Computed values

We ran LAK on r2SCAN geometries on an O atom (bonded to 1 In, 1 Ga and 2 Zn; 3.07 Å from the defect) at an O vacancy (charge +2; the missing O was bonded to 3 In; nearest metals In at 2.1 Å, In at 2.2 Å, In at 2.2 Å, Zn at 3.0 Å and In at 3.2 Å) in amorphous InGaZnO₄ (remark: such values missed their lab check; a learned potential made the glass) and found that its quadrupole coupling C_Q of ¹⁷O is -1.41 MHz.